Calculated properties

We ran r²SCAN on Na6Cr2O7 (Pc) and found that its net spin moment is 0.27 μB/atom. We ran LDA on Zr₄Cr₃N₇ (C2/m, #12) (-3% [100] uniaxial strain, lateral dimensions fixed) and found that its net spin moment is 0.51 μB/atom. We ran GGA-PBE on vanadium pentasulfide (V₂S₅) (P2/m, #10) (pressurized to 1.5 GPa) and found that its net spin moment is 0.12 μB/atom. We ran GGA-PBEsol on a two-dimensional crystal of WVS₂Te₂ (biaxial strain ε∥ = +3%) and found that its net spin moment is 0.00 μB/atom. When MoVP₂I₂ (P-6m2, #187) (pressurized to 1.5 GPa) is calculated with GGA-PBEsol (remark: doubtful), the net spin moment is 0.00 μB/atom. We ran LDA on IrRh2Co9 (P-62m) (+1.5% biaxial strain in the (0001) plane) and found that its net spin moment is 1.30 μB/atom. When FeMn₃Te₄ (C2/m, #12) is calculated with r²SCAN, the net spin moment is 0.12 μB/atom. We ran LDA on vanadium monoselenide (VSe) (P6₃mc, #186) and found that its net spin moment is 1.48 μB/atom. When Eu4SnSb2 (I-42d) is calculated with PBE+U, the net spin moment is 0.00 μB/atom. We ran WC on PdCrO₂ (C2/m, #12) (under uniaxial strain of +3% in the [010] direction) and found that its net spin moment is 0.00 μB/atom. When 1T-vanadium ditelluride (under uniaxial strain of +2% in the [0001] direction) is calculated with LDA, the net spin moment is 0.18 μB/atom. When Co₃Pt₄Sn₄ (P3m1, #156) is calculated with LDA, the net spin moment is 0.03 μB/atom.